DFT results

When InAgZr2 in P4/mmm, No. 123 is calculated with r2SCAN, the average volume per atom is 20.8 Å^3/atom.